[BEEF-vdW] In5Al2P5As2 in Imm2 (remark: doubtful: it includes the strain energy of another functional's geometry): formation enthalpy = -0.3 eV/atom
[r2SCAN] Co2AgNi in P4/mmm (remark: doubtful): average electron speed at the Fermi level = 2.785 10⁵ m/s
[PBEsol] Ni2RuTaO6 in R3: formation enthalpy = -1.4 eV/atom
[vdW-DF3-opt1] Cs2RbAsF6 in Fm-3m: VRH shear modulus G = 14.08 GPa, polycrystalline Young's modulus (Hill) = 37.52 GPa, C11 = 79.35 GPa, C12 = 16.16 GPa, C44 = 7.63 GPa
[rev-vdW-DF2] Hf3AuN in Pm-3m, (110)-plane biaxial strain: -2%: DOS near E_F (about ±0.2 eV) = 0.563 states/eV per atom
[GLLB-SC] Cs4RbCuSb2 in R-3m, ε = +2% along [1-100], all other strain components zero: electron band mass = 0.25 m_e
[LDA] Na3ClI2 in Imm2 (remark: doubtful): directionally averaged hole effective mass (harmonic mean) = 1.662 m_e
[PET-OMat-S (machine-learned potential)] VNb5Sn2 in P-4m2, (100)-plane biaxial strain: +1.6%: energy relative to the unstrained structure = 5.479 meV atom⁻¹, mean biaxial stress (tension positive) = 3.212 GPa
[LDA] FeCo2Ni in I-4m2, (001)-plane biaxial strain: +1.6%: magnetic moment = 1.5 μ_B/atom
[BEEF-vdW] MgCd3Se2Te2 in Cmmm: formation enthalpy = -0.5 eV/atom
[r2SCAN] LuAlH6 in R-3m, at p = 2 GPa: computed minimum vertical band gap = 3.241 eV
[PBEsol] Hf2Co6B in Fm-3m, (001)-plane biaxial strain: +0.75%: computed energy gap = 0.0 eV
[LDA] Rh3Ga in Fm-3m: magnetic moment = 0.0 μ_B/atom
[SevenNet-l3i5 (machine-learned potential)] Sr2ZrTaO6 in Fm-3m, same cell size and shape as Ba2ZrTaO6: polycrystalline longitudinal elastic wave velocity v_l = 5.851 km/s, polycrystalline transverse sound velocity = 2.907 km/s, Debye temperature derived from elastic moduli = 395.9 K
[PET-OMat-S (machine-learned potential)] Au3Cd4 in Immm: VRH shear modulus G = 11.04 GPa, polycrystalline Young's modulus (Hill) = 31.59 GPa, Poisson's ratio (Voigt–Reuss–Hill average) = 0.431, polycrystalline longitudinal elastic wave velocity v_l = 2.719 km/s, polycrystalline transverse sound velocity = 0.945 km/s, Debye temperature derived from elastic moduli = 117.9 K
[MS2] TiTe3Se in Ama2: DOS near E_F (about ±0.2 eV) = 0.250 states/eV per atom